Calculated properties

* clean (001) facet of m-WO₃, band of the antisymmetric Hf-Cl stretch of Cl bonded to Hf (one mode per cell) at the reacting site after the step HfCl4 → HfCl3* + Cl*, in-plane cell area of 1.1 nm²: r2SCAN+rVV10 (remark: the product may have lower forms) mean length of the stretching bonds 2.302 Å, Cartesian force constant between the bond's two atoms (along the bond) 15.8 eV/Å²
* Ta(CH₃)₂(NH₂)Cl₂* dissociation into Ta(CH₃)(NH₂)Cl₂* + CH₃* on the nitrogen-terminated (101̄1) surface of ε-TaN: r2SCAN+rVV10//rev-vdW-DF2 (remark: this method puts whole depositions too far uphill; a bond is so stretched that an adsorbate may be little more than its pieces) reaction energy (each species adsorbed separately) -0.81 eV
* Si dangling bond (backed by two N and one O) with added O near the interface of Si4O5N2 on Si(001), distance from interface 1 into the amorphous Si₄O₅N₂: 4.1 Å: r²SCAN (remark: one site in one model; a lower structure may be missing; the passivant also bonds to other atoms; its rebonding leaves an atom further out short of a bond; the same calculation in HSE06 missed its lab check) transition level above valence band of Si (0/-1) 0.74 eV
* the reaction Ru(CH3C(CH2)CH3)Cl(CO)3* → RuCl(CO)3* + CH3C(CH2)CH3* on Al/Ru-terminated RuAl(110): harmonic transition-state theory on optB88-vdW//rev-vdW-DF2 (remark: the same calculation in rev-vdW-DF2 missed its lab check on barriers; the barrier may be far too high, as the path may not begin at the reactant's lowest pose) log10 of the backward rate constant in s⁻¹ (300 °C, per site at unit coverages) 2.8
* NH₂NH adsorbed on a Rh(111) slab already carrying 2.5 Me-amd per nm², 1.57 nm² cell, Me-amd: N,N'-dimethylacetamidinate: r2SCAN+rVV10//rev-vdW-DF2 (remark: the same calculation in rev-vdW-DF2 missed its lab check on clean surfaces; the slab's lower magnetic state isn't used; the clean surface's cell may differ in width) change in adsorption energy from the clean surface (positive if weaker) 0.25 eV
* 3C-SiC (F-43m) containing 1.5×10²¹ cm⁻³ of substitutional Be_Si (3.12% of the Si sublattice), regular array of uncharged dopant atoms, r2SCAN-optimized cell of the undoped host, site point group 3m, spin-orbit effects omitted: LAK on r2SCAN geometries (remark: not checked against measurements; another form is close in energy, and other methods may prefer it; the band is ill-defined at some k-points) Fermi level below the valence band edge 0.080 eV, Fermi level below the conduction band edge 2.247 eV
* β-Si₃N₄(0001) slab terminated by 6.0 NH₂ and 6.0 NH per square nanometer of surface, C atom (in a molecule with no bond to the surface; bonded to 3 H and N; one of 8 alike) of intact adsorbed Sn(NMe2)4, at a coverage of 0.67/nm²: r2SCAN+rVV10 shortest bond length C-H 1.09 Å, longest bond length C-H 1.10 Å, bond length C-N 1.45 Å, height above the adsorbate-free surface's top heavy atom 3.5 Å
* amorphous phase of ZnSnO₃, reaction Sn-O + H2 → Sn-H + H-O of one molecule with one Sn-O bond, for one 1.96 Å bond chosen for a low-energy transition state, attacked Sn bonded to 5 O, leaving O bonded to 2 Zn and 1 Sn at 104° and 124° to that bond: r2SCAN on r2SCAN+rVV10 geometries (remark: the same calculation in r2SCAN+rVV10 missed its lab check on reaction energies; a learned potential made the glass; the search is unsure in glasses with a metal; reducing the cations instead may be far more favourable; the attacked bond doesn't fully break; the energy may include a settling of the glass) reaction energy (from the free gas and the empty glass, negative if favourable) 0.53 eV
* hydroxylated α-cristobalite SiO₂(101) (single silanols, 4.9 OH/nm²), band of the bend of OH bonded to Si (mixed with the Si-O stretch of OH bonded to Si; motion of the slab's own bonds; the lower in wavenumber of 2 such; one mode per cell) at the reacting site before the step O-SiMe3* + WF6 → O-WF5* + SiMe3F (earlier: SiMe3(NMe2) binds at O-H and loses NMe2 as HNMe2), in-plane cell area of 1.6 nm²: GGA-PBEsol (remark: not checked against measurements; rough, from few k-points) infrared intensity (per cell, summed over both in-plane directions) 170 km/mol
* Ni at the coincidence interface of Cu(001) with TiN(001), most stable site, one solute atom per 0.83 nm², matched at 13:9 surface cells, rotated by 33.7°, TiN strained by 1.5% and 1.5%: r²SCAN (remark: an idealized interface, with no sites tried inside the TiN) shortest Ni-N distance from the solute 1.87 Å, shortest Ni-Cu distance from the solute 2.38 Å, Bader charge of the Ni solute -0.10 e, Hirshfeld magnetic moment of the Ni solute 0.00 μB, Voronoi volume of the Ni solute 11.6 Å³
* H_i near the o-Hf₀.₅Zr₀.₅O₂(100)/a-SiO₂ interface, 6.2 Å into orthorhombic Hf₀.₅Zr₀.₅O₂ from interface 2, bonded to 1 O in charge state +1 and to 1 Hf + 1 Zr in charge state -1: HSE (remark: one site in one model; the H stays a proton, with its electrons on the stack's own atoms; this method missed its lab check) isotropic Zr-91 hyperfine coupling of the atom with the most spin (charge state 0) 43.0 MHz
* amorphous Ga-Zn oxide (Ga:Zn = 1:2), O atom (neighbours Ga at 1.84 Å (which has 4 O), Zn at 2.05 Å (4 O), Zn at 2.05 Å (4 O), Zn at 2.09 Å (4 O)), defect-free, quenched sample 5, 1 eV broadening, energy scale calibrated to ZnO's measured peak: r2SCAN with a full core hole (remark: such values missed their lab check; a learned potential made the glass) onset of the O K-edge absorption (where the cross-section reaches 0.25 Mb) 532.56 eV, centroid of the O K-edge absorption (over 528 to 548 eV) 538.42 eV, peak energy of the O K-edge absorption (the only peak) 535.9 eV
* anatase O₂Ti (#141), substitutional Co impurity at the Ti site (Co_Ti), spin state with total moment 4 μB for defect charge -1 and 3 μB for defect charge -2: HSE mass-weighted displacement ΔQ between the charge states (-1/-2) 1.39 amu^½ Å, largest displacement of an atom between the charge states (-1/-2) 0.14 Å
* H-terminated Si(110) (one H per surface Si atom), etch step (*Si)(*SiH)SiF2 + HF(g) + HF(g) → (*Si)SiF3 + *SiH2 + HF(g) (HF breaking the Si-Si chain bond, with a second HF as the proton's relay; once the site has reacted with 1 HF), simulation cell of 1.25 nm²: RPBE//r2SCAN+rVV10 (remark: not checked against measurements; other bonds change too) reaction energy (from the separated reactants to the separated products) -0.12 eV, reaction energy (from the separated reactants to the adsorbed products, before desorption) -0.24 eV, desorption energy of the gaseous product 0.12 eV
* reaction 13 Al(CH3CH(CH2)CH3)3(g) + 3 TiI4(g) → Ti3Al(s) + 12 Al(CH3CH(CH2)CH3)2I(g) + 15/2 CH3CH(CH3)CH3(g) + 15/2 CH3C(CH2)CH3(g): ωB97M(2) with measured sublimation enthalpies and rev-vdW-DF2's formation energy of the solid (remark: the same calculation in ωB97M-V missed its lab check) reaction enthalpy at 298 K -1.94 eV
* Ir(Me-amd)(CO)₂(ads) → Ir(CH₃NC(CH₃)NCH₂)(CO)₂(ads) + H(ads) on the Ir(111) surface precovered with 5.0 C₂H₅ per nm², 1.61 nm² cell, Me-amd: N,N'-dimethylacetamidinate: harmonic transition-state theory on optB88-vdW//rev-vdW-DF2 (remark: the same calculation in rev-vdW-DF2 missed its lab check on clean surfaces' barriers; may be too fast, as any rise to the separated fragments isn't counted) log10 of the forward rate constant in s⁻¹ (200 °C) 5.4, log10 of the forward rate constant in s⁻¹ (300 °C) 6.9, log10 of the forward rate constant in s⁻¹ (400 °C) 7.9, log10 of the reaction probability per collision from the gas (300 °C, if the layer doesn't block it) -3.7
* SiOₓ glass (x = 1.5, simulated as Si₄₄O₆₆), one N2 molecule, at the minimum-energy site of one simulation cell, centre 3.02 Å from the closest atom of the guest-free glass, closest contact N···O = 2.94 Å: r2SCAN+rVV10 (remark: not checked against measurements; the glass is a bond-switching model) solution energy (from the free gas, negative if bound) -0.26 eV, zero-point correction to the solution energy 0.03 eV
* zinc-blende GaP, Mg-H pair (Mg_Ga–Hᵢ), charge -1, spin 1/2, about Cs symmetry, nucleus: H with 1 P at 1.55 Å and 1 Mg at 2.13 Å, part of the defect, 3.99 Å from the atom with the most spin: DD-PBE0 on HSE06 geometries (remark: this charge is never the stable one) isotropic ¹H hyperfine coupling a 365 MHz, axial ¹H hyperfine coupling b (A∥ = a + 2b) 0.61 MHz, net spin on the atom (in its Voronoi cell) 0.200 electrons
* reaction SiI* + H* → HI* + Si* on Mo/Si-terminated tetragonal MoSi2(110): harmonic transition-state theory on rev-vdW-DF2 (remark: this method missed its lab check on barriers; no saddle was found on the path) log10 of the forward rate constant in s⁻¹ (200 °C, per site at unit coverages) -3.4, log10 of the forward rate constant in s⁻¹ (300 °C, per site at unit coverages) -0.3, log10 of the forward rate constant in s⁻¹ (400 °C, per site at unit coverages) 1.9, log10 of the backward rate constant in s⁻¹ (300 °C, per site at unit coverages) 7.0
* SnSe₂ monolayer supported on a polar α-In₂Se₃-like In₂Te₃ monolayer, (2×2)/(√3×√3)R30° supercell, polar layer strained to match, polarization pointing away from SnSe₂ on its octahedral side: rev-vdW-DF2 with spin-orbit coupling (remark: not checked against measurements) valence band maximum relative to the vacuum above (at Γ in the supercell's folded zone) -5.794 eV, share of the valence band maximum on layer 1 from the bottom 99 %, share of the valence band maximum on layer 2 from the bottom 1 %, conduction band minimum relative to the vacuum above (at Γ in the supercell's folded zone) -5.481 eV, share of the conduction band minimum on layer 1 from the bottom 2 %, share of the conduction band minimum on layer 2 from the bottom 98 %
* wurtzite ZnO (P63mc), Ir on Zn's site, charge +1, spin 1, about Cs symmetry, nucleus: Zn with 4 O at 1.96 to 1.99 Å, 3.19 Å from the atom with the most spin, mean of 2 alike: HSE (remark: the isotropic part lacks core polarization) isotropic ⁶⁷Zn hyperfine coupling a -2.41 MHz, axial ⁶⁷Zn hyperfine coupling b (A∥ = a + 2b) -0.36 MHz
* amorphous Al₂O₃ surface at a coverage of 7.2 OH per nm², Pt atom (in a molecule with no bond to the surface; bonded to 8 C) of intact adsorbed Pt(MeCp)Me3, at a coverage of 0.90/nm²: PBEsol ΔSCF on r2SCAN+rVV10 geometries (remark: its lab check passed, but had no case like this; one small patch, and a learned potential made the glass; the surface is metastable, as it has a lower form; its calibration, in a metal, may not carry over; less sure for a transition metal in a compound) core-level Pt 4f7/2 binding energy (from the vacuum level of the adsorbate-free surface, calibrated to one measured line) 78.04 eV
* fluorinated silica glass (SiOF) at 7 at.% F (simulated as Si₃₆F₈O₆₈), reaction Si-O + H2S → Si-SH + H-O of one molecule with one Si-O bond, TS for attack on Si with 4 O ligands, at one bond of length 1.63 Å selected for a low transition state, leaving O attached to 2 Si at 132° relative to the bond: r2SCAN+rVV10 (remark: the glass is a bond-switching model; the highest of 2 saddles) Bader charge of the attacked Si 3.10 e, Bader charge of the leaving O -1.49 e, Bader charge of the molecule's S -0.60 e, Bader charge of the transferred H 0.69 e
* W-doped anatase TiO₂ (I41/amd) with 6.25% of the Ti sites substituted (1.8×10²¹ cm⁻³), neutral dopants on a regular lattice, r2SCAN cell of the dopant-free crystal, SOC off: r²SCAN (remark: the same calculation in HSE06 missed its lab check; the band is ill-defined at some k-points) optical effective mass of the electrons 1.49 m_e, unscreened plasma energy 1.84 eV
* AlN (#186), periodically ordered alloy containing 1 P_N per 8 N lattice sites, wurtzite, charge-neutral Al₈N₇P supercell, space group P3m1: r²SCAN (remark: good to about 1 Å³) volume change per P atom (from the pure host) 16.0 Å³
* Ga₂O₃ (amorphous), Ga atom (bonded to 5 O; 2.45 Å from the defect) at interstitial H (charge -1; as a hydroxyl; nearest metals Ga at 2.4 Å, Ga at 2.5 Å, Ga at 2.7 Å, Ga at 2.7 Å and Ga at 2.8 Å): HSE06 on r2SCAN geometries (remark: such values missed their lab check; a learned potential made the glass; metals trap two of the electrons) quadrupole coupling C_Q of ⁷¹Ga -10.7 MHz
* gaseous SeCl(NMe2), name: chloro(dimethylamido)selenium: B2GP-PLYP-D3(BJ)//ωB97X-D3(BJ) (remark: not checked against measurements; the ion is at best metastable) adiabatic ionization energy 8.12 eV
* monoclinic O₂Zr (#14), La-Sc pair (La_Zr–Sc_Zr), charge -1, spin 1/2, about C1 symmetry, nucleus: Zr with 7 O at 2.06 to 2.23 Å, 3.11 Å from the atom with the most spin: DD-PBE0 on HSE06 geometries (remark: this charge is never the stable one; the isotropic part lacks core polarization) axial ⁹¹Zr hyperfine coupling b (A∥ = a + 2b) 0.22 MHz
* amorphous oxide of Ga and Zn in the atomic ratio 5:1, O atom (bonded to 3 Ga; 3.12 Å from the defect) at interstitial H (charge +1; as a hydroxyl; nearest metals Ga at 2.3 Å, Ga at 2.4 Å, Ga at 2.7 Å, Ga at 2.9 Å and Ga at 3.0 Å): LAK on r2SCAN geometries (remark: such values missed their lab check; a learned potential made the glass) quadrupole coupling C_Q of ¹⁷O 4.54 MHz
* gaseous YH(tBu)2⁻, doublet, rearranged, anion of: bis(tert-butyl)hydridoyttrium: ωB97X-D3(BJ) Hirshfeld charge on the Y atom 0.12 e, Hirshfeld spin population on the Y atom 0.82
* H₂O(ads) → OH(ads) + H(ads) on Ru(0001) at a CH₂CHCH₂ precoverage of 2.9 nm⁻², in-plane cell area 1.02 nm²: harmonic transition-state theory on optB88-vdW//rev-vdW-DF2 (remark: the same calculation in rev-vdW-DF2 missed its lab check on clean surfaces' barriers; any barrier to entering the layer is left out) log10 of the reaction probability per collision from the gas (300 °C, if the layer doesn't block it) -3.2
* gas-phase dissociative ionization e⁻ + SeCl(NHtBu) → SeCl⁺ + NHtBu + 2 e⁻: B2GP-PLYP-D3(BJ)//ωB97X-D3(BJ) (remark: not checked against measurements) thermochemical threshold energy at 0 K 11.84 eV